{"compound": "amorphous Ga-Zn oxide (Ga:Zn = 1:1)", "system": "Zn atom (bonded to 5 O; to 4 O without the defect; 2.74 Å from the defect) at an O vacancy (charge +2; the missing O was bonded to 4 Zn; nearest metals Zn at 2.3 Å, Zn at 2.5 Å, Zn at 2.7 Å, Zn at 2.7 Å and Ga at 3.3 Å)", "method": "r2SCAN", "remark": "such values missed their lab check; a learned potential made the glass", "quadrupole coupling C_Q of ⁶⁷Zn [MHz]": -29.4, "field-gradient asymmetry η": 0.46}
{"compound": "amorphous multicomponent oxide with In, Ga and Zn cations in a mole ratio of 1:3:6", "system": "Zn atom (bonded to 4 O at 1.93 to 2.05 Å), defect-free, quenched sample 8", "method": "HSE06 on r²SCAN geometries", "remark": "such values missed their lab check; a learned potential made the glass", "quadrupole coupling C_Q of ⁶⁷Zn [MHz]": -18.6}
{"compound": "amorphous Ga-Zn mixed oxide with a molar Ga-to-Zn ratio of 1:5", "system": "Zn atom (bonded to 3 O; to 4 O without the defect; 2.38 Å from the defect) at an O vacancy holding one H (charge +1; as H on metal; the missing O was bonded to 1 Ga and 3 Zn; nearest metals Zn at 1.9 Å, Ga at 2.0 Å, Zn at 2.0 Å, Zn at 2.4 Å and Zn at 3.1 Å)", "method": "HSE06 on r²SCAN geometries", "remark": "such values missed their lab check; a learned potential made the glass", "quadrupole coupling C_Q of ⁶⁷Zn [MHz]": 47.2}
{"compound": "amorphous In-Zn oxide (In:Zn = 2:1)", "system": "Zn atom (bonded to 5 O; 2.83 Å from the defect) at interstitial H (charge +1; as a hydroxyl; nearest metals Zn at 2.4 Å, In at 2.5 Å, In at 2.6 Å, In at 2.7 Å and Zn at 2.8 Å)", "method": "r2SCAN", "remark": "such values missed their lab check; a learned potential made the glass", "quadrupole coupling C_Q of ⁶⁷Zn [MHz]": -11.6, "field-gradient asymmetry η": 0.46}